K₄Hf₅O₁₂ in P-3m1, No. 164, (11-22) surface / r²SCAN / surface energy per unit area: 1.09 J/m^2
SnGe₂O₆ in C2/c, No. 15, (11-1) surface / r²SCAN+rVV10 / surface energy per unit area: 1.06 J/m^2
Mg₄Ti₃O₁₀ in Pbca, No. 61, (100) surface / r²SCAN / surface energy per unit area: 1.19 J/m^2
B20 ruthenium monosilicide, (321) surface / r²SCAN (remark: may be polar) / surface energy per unit area: 2.54 J/m^2
PZT 50/50 (Pb₂ZrTiO₆) in P4mm, No. 99, (101) surface / r²SCAN / surface energy per unit area: 0.99 J/m^2
LiGaGeO₄ in Imma, No. 74, (110) surface / r²SCAN / surface energy per unit area: 1.10 J/m^2
wurtzite zinc sulfide in P6₃mc, No. 186, (21-30) surface / r²SCAN / surface energy per unit area: 0.51 J/m^2
Sc₄TiN₅ in I4/mmm, No. 139, (001) surface / r²SCAN / surface energy per unit area: 1.34 J/m^2
IrCu₂Ga₇ in P4/mnc, No. 128, (001) surface / r²SCAN / surface energy per unit area: 0.94 J/m^2
Ba₃Ag₃Cd₈ in Immm, No. 71, (001) surface / r²SCAN / surface energy per unit area: 0.56 J/m^2
ZrTi2 in P6/mmm, (11-20) surface / r²SCAN / surface energy per unit area: 1.95 J/m^2
Ga₄SiO₈ in C2/m, No. 12, (71-1) surface / r²SCAN / surface energy per unit area: 1.22 J/m^2
KAuO2 in Pmmm, (010) surface / r²SCAN+rVV10 (remark: may be polar) / surface energy per unit area: 1.18 J/m^2
Mg₄Te₃Se in Pmn2₁, No. 31, (230) surface / r²SCAN+rVV10 / surface energy per unit area: 0.47 J/m^2
Sr2AgIn3 in P3m1, (01-13) surface / r²SCAN / surface energy per unit area: 0.62 J/m^2
CaSc2S4 in Pnma, (100) surface / r²SCAN+rVV10 / surface energy per unit area: 0.74 J/m^2
CdZn₃S₄ in P-43m, No. 215, (110) surface / r²SCAN+rVV10 / surface energy per unit area: 0.65 J/m^2
MgGa₂GeN₄ in Pmn2₁, No. 31, (120) surface / r²SCAN / surface energy per unit area: 1.87 J/m^2
Fe₅Co₃ in Im-3m, No. 229, (321) surface / r²SCAN / surface energy per unit area: 2.93 J/m^2
Sr₅Bi₂O₂ in P4/mmm, No. 123, (101) surface / r²SCAN / surface energy per unit area: 0.63 J/m^2
Fe₅Al₆ in Immm, No. 71, (123) surface / r²SCAN+rVV10 / surface energy per unit area: 1.89 J/m^2
MgZnTi₂O₆ in R3, No. 146, (0001) surface / r²SCAN / surface energy per unit area: 1.00 J/m^2
La2GeTe4 in I-42d, (112) surface / r²SCAN+rVV10 / surface energy per unit area: 0.38 J/m^2
Rh₂Cu in P-3m1, No. 164, (10-10) surface / r²SCAN / surface energy per unit area: 2.34 J/m^2
diamond cubic silicon in Fd-3m, No. 227, (110) surface / r²SCAN / surface energy per unit area: 1.73 J/m^2; vs experiment: surface energy 1.81 J/m² (single crystal, (110) face, double cantilever beam)
TiSn3O8 in Immm, (010) surface / r²SCAN / surface energy per unit area: 1.21 J/m^2
Pb2In3Br7 in Cmc21, (100) surface / r²SCAN (remark: perhaps lowered by a distortion) / surface energy per unit area: 0.15 J/m^2
Ba₂Pt₃Ge₅ in Ibam, No. 72, (010) surface / r²SCAN / surface energy per unit area: 0.75 J/m^2
PdTeCl₂ in P-1, No. 2, (001) surface / r²SCAN+rVV10 / surface energy per unit area: 0.16 J/m^2
Mo₇Tc in P4/mmm, No. 123, (102) surface / r²SCAN / surface energy per unit area: 3.08 J/m^2
type-I clathrate Na₄Si₂₃, (111) surface / r²SCAN / surface energy per unit area: 0.84 J/m^2
NaTi₂O₄ in Pnma, No. 62, (101) surface / r²SCAN / surface energy per unit area: 1.12 J/m^2